amorphous SiO2 with 4.1 OH per nm², reaction O-H* + O-Cu(dmap)* → (O)2Cu* + Hdmap (later ligand exchange; following O-H* + Cu(dmap)2 → O-Cu(dmap)* + Hdmap; the grafted Cu is bonded to one O of the surface; dmap = 1-dimethylamino-2-propoxo), 1.45 nm² cell; r²SCAN+rVV10 (remark: one patch of a glass that a learned potential made); H-O distance at the transition state (a bond that the reaction forms): 1.28 Å; Cu-O distance at the transition state (a bond that the reaction forms): 2.11 Å; O-H distance at the transition state (a bond that the reaction breaks): 1.15 Å; Cu-O distance at the transition state (a bond that the reaction breaks): 1.89 Å; Cu-N distance at the transition state (a bond that the reaction breaks): 2.02 Å; lower bound on the transition state's imaginary frequency: 754 cm-1
hydroxylated bixbyite In2O3(111) with 3.4 bridging OH/nm², reaction O-Sn(OMe)3* + H2O → O-Sn(OH)(OMe)2* + MeOH (co-reactant's ligand exchange; following O-H* + Sn(OMe)4 → O-Sn(OMe)3* + MeOH; the grafted Sn is bonded to two O of the surface), 1.78 nm² cell; r²SCAN+rVV10; H-O distance at the transition state (a bond that the reaction forms): 1.12 Å; Sn-O distance at the transition state (a bond that the reaction forms): 2.10 Å; O-H distance at the transition state (a bond that the reaction breaks): 1.35 Å; In-O distance at the transition state (a bond that the reaction breaks): 2.26 Å; Sn-O distance at the transition state (a bond that the reaction breaks): 2.38 Å; lower bound on the transition state's imaginary frequency: 290 cm-1